Computed values

compound & space group & case & method & remark & highest phonon wavenumber at q = 0 (without LO–TO splitting) [cm⁻¹] \\
\hline
RbTaBr3 & P63/mmc, hexagonal & - & PET-OMat-S (machine-learned potential) & without LO-TO splitting & 189 \\
TiNb6Al & Amm2, orthorhombic & - & MACE-MPA-0 (machine-learned potential) & without LO-TO splitting & 257 \\
Pd3Au4 & Immm, orthorhombic & - & EAM (force field) & without LO-TO splitting & 161 \\
Hg2ZnSeTe2 & P3m1, trigonal & - & DFT-PBEsol & without LO-TO splitting & 176 \\
C7H7N5O2S & P-1, triclinic & at 3 gigapascals & r²SCAN+D3(BJ) & without LO-TO splitting & 3592 \\
LuSiO & R-3m, rhombohedral & - & SevenNet-0 (machine-learned potential) & without LO-TO splitting & 401 \\
Ba2SrIn3Ge3H3 & R3, rhombohedral & - & MACE-MPA-0 (machine-learned potential) & without LO-TO splitting & 942 \\
ZrPt5Co2 & I4/mmm, tetragonal & - & DFT-PBEsol & without LO-TO splitting & 241 \\